First-principles data

LAK gives a neutral Cs vacancy (14-fold site) in Cs2Na2TeS in P4mm (24-atom cell) a total magnetic moment per cell of 1 Bohr magnetons and a largest atomic spin magnetic moment of 0.117 Bohr magnetons. PBE predicts that Ca replacing Sr (CaSr) (12-fold site) in Ruddlesden–Popper O7Sr3Ti2 (substituted fraction x = 1/6) has a lattice parameter a of 3.923 angstrom, a lattice parameter c of 20.41 angstrom, a ⟨dNN⟩ (dopant site, 12-fold coordination) of 2.761 angstrom and a change in cell volume per atom of -0.907 %. PBEsol gives neutral In on the Al site (InAl) in ordered In0.5Al0.5Sb in No. 115 (+1% biaxial strain in the (001) plane, 32-atom supercell) a calculated max. energy gap near EF of 0.427 eV and a calculated gap between the highest occupied and lowest unoccupied levels of 0.427 eV. PET-OMat-S (machine-learned potential) predicts that Co6Ge6Zr in No. 191 has an enthalpy of formation of -0.34 eV per atom. r2SCAN predicts that Se substituting for N in ScAlN2 in R-3m (1 in 14) (remark: doubtful: it includes the strain energy of another functional's geometry) has a substitutional energy of 4.50 eV. SevenNet-l3i5 (machine-learned potential) predicts that neutral Zn on the Ni site (ZnNi) in L10 NiZn in No. 123 (Ni-rich case, periodic cell with 32 atoms) has a ΔEf of 0.86 eV. r2SCAN gives a neutral N vacancy (next to 4 In and 2 Sc) in ScInN2 in P4/mmm (32-atom cell) a calculated max. energy gap near EF of 0.840 eV and a calculated gap between the highest occupied and lowest unoccupied levels of 0.000 eV. MACE-MPA-0 (machine-learned potential) predicts that PtRu3(100) in No. 44 (film thickness 8.1 Å) has a surface formation energy of 2.78 J/m^2. LDA gives the (010) surface of Pd2SiGe in Pmc21 (12.3 Å film) (remark: doubtful: it includes the strain energy of another functional's geometry) a surface formation energy of 1.93 J/m^2. LDA gives GeO8Si2Sn in No. 2 a harmonic average of the effective mass of holes over crystal directions of 1.346 m0. r2SCAN predicts that Cr substituting for Ni in NiTe2 in Pa-3 (1 in 8) has a lattice parameter a of 6.432 angstrom, a ⟨dNN⟩ (dopant site, 6-fold coordination) of 2.736 angstrom and a change in cell volume per atom of 2.192 %. PET-OMAD-S (machine-learned potential) predicts that Al replacing Rh (AlRh) (site 1 of 2) in IrO8Rh3 in No. 12 (substituted fraction x = 1/6) has a substitutional energy of -4.92 eV. PBEsol gives GeSiW in No. 107 (remark: doubtful: the average over energy may be far from the value at the Fermi level itself, and can even change the other way) a DOS within ~0.4 eV of EF of 0.195 states/eV per atom. RPBE gives Mg2Si(111) in No. 225 (film thickness 7.3 Å) an electron affinity (EA) of 2.54 eV. PBEsol predicts that Cd2HgMg2Te5 in No. 5 has an enthalpy of formation of -0.51 eV per atom. r2SCAN predicts that the (110) facet of strontiofluorite (F2Sr) (film thickness 4.1 Å) has a surface formation energy of 0.59 J/m^2. In the lab, F2Sr (fluorite, Fm-3m) shows a surface energy of 0.42 J/m² (controlled cleavage). r2SCAN predicts that Au4Ge3Sc4Sn in No. 215 has an enthalpy of formation of -0.80 eV per atom. PW91 predicts that a sheet of ZrSeTe in R3m (2 layers) has an ionization potential of 5.60 eV. PET-OMAD-S+D3(BJ) (machine-learned potential) gives ordered Sn0.5Si0.5O2(010) in No. 65 (film thickness 6.4 Å) a surface formation energy of 1.44 J/m^2. r2SCAN gives Al5As6In(010) in No. 8 (film thickness 12.2 Å) (remark: doubtful: it includes the strain energy of another functional's geometry) a surface formation energy of 0.85 J/m^2. PBE predicts that trigonal Te(0001) in No. 152 (film thickness 4.0 Å) (remark: doubtful: it includes the strain energy of another functional's geometry) has a surface formation energy of 0.51 J/m^2. MACE-MPA-0 (machine-learned potential) gives Mg5Al3 in Amm2 a transverse elastic wave velocity in the polycrystal of 2.897 km s⁻¹ and a θD from elastic constants of 355.8 K. r²SCAN+D3(BJ) predicts that a sheet of GeSSe in P3m1 (2 layers) (remark: doubtful) has an ionization potential of 6.30 eV. PBE predicts that HfZrCN in P3m1 has a DOS within ~0.4 eV of EF of 0.310 states/eV per atom. PBE predicts that BCZr2 in No. 166 has an enthalpy of formation of -0.66 eV per atom. PBE+D3(BJ) gives neutral interstitial Zr (Zr_{i}) in Cl2HfN2Zr in No. 160 (cell size N_atoms = 24) a maximum host-atom displacement of 0.150 angstrom. r2SCAN predicts that Ga replacing Al (GaAl) (site 2 of 4) in AgAl in No. 6 (substituted fraction x = 1/16) has a lattice parameter a of 5.593 angstrom, a b of 2.912 angstrom, a lattice parameter c of 8.078 angstrom, a ⟨dNN⟩ (dopant site, 12-fold coordination) of 2.854 angstrom and a change in cell volume per atom of 0.140 %. PET-OMat-S (machine-learned potential) predicts that Fe2PBr in P4mm (remark: doubtful: it includes the strain energy of another functional's geometry) has an enthalpy of formation of -0.08 eV per atom. PBEsol predicts that Te replacing As (TeAs) in AsHMg2 in No. 123 (substituted fraction x = 1/8) has a lattice parameter a of 4.229 angstrom, a lattice parameter c of 3.697 angstrom, a ⟨dNN⟩ (dopant site, 8-fold coordination) of 2.946 angstrom and a change in cell volume per atom of 2.800 %. r2SCAN gives NbO4Y(010) in No. 44 (film thickness 13.2 Å) a surface formation energy of 0.79 J/m^2. PET-OMat-S (machine-learned potential) predicts that neutral interstitial Li (Li_{i}) in BN in No. 187 (B-rich case, periodic cell with 48 atoms) (remark: doubtful: it includes the strain energy of another functional's geometry) has a ΔEf of 0.45 eV. PBEsol gives BrCsF in No. 139 an enthalpy of formation of -1.91 eV per atom.